Simulation summary

## Ir (space group Fm3̄m), unsupported Ø 2.04 nm nanowire with [100] axial orientation, made, 88 atoms per unit cell, T = 300 K, transport along the wire axis
PBEsol on rescaled r2SCAN geometries results
remark: not checked against measurements
Sharvin conductance at a Fermi-level offset of -0.2 eV: 35.5 G₀
Sharvin conductance at a Fermi-level offset of -0.1 eV: 35.2 G₀
Sharvin conductance at a Fermi-level offset of +0.1 eV: 32.1 G₀
Sharvin conductance at a Fermi-level offset of +0.2 eV: 37.2 G₀